DFT results

Calculations on Co₄Ga₂MgV (P4/mmm, no. 123) with DFT-PBEsol yield a density of states within about 0.2 eV of the Fermi energy of 0.795 states/eV per atom, a spin polarisation near the Fermi level of 47.00 % and a maximum site-projected spin moment of 0.269 μ_B.
With optB88-vdW, we obtain for CaCuFeGe2 (I-4m2) (-1.2% biaxial strain in the (001) plane) (remark: not the ground state) a density of states within about 0.2 eV of the Fermi energy of 0.729 states/eV per atom, a spin polarisation near the Fermi level of -26.64 % and a maximum site-projected spin moment of 1.795 μ_B.
With LAK, we obtain for Fe₄GaOs₂Sn (Amm2, no. 38) (ε_biax = +2.4% in the (010) plane, all other strains zero) a density of states within about 0.2 eV of the Fermi energy of 0.438 states/eV per atom, a spin polarisation near the Fermi level of -25.38 % and a maximum site-projected spin moment of 2.980 μ_B.
Calculations on In₄SbSe₃ (I4/mmm, no. 139) with LDA (VWN) yield a density of states within about 0.2 eV of the Fermi energy of 0.376 states/eV per atom.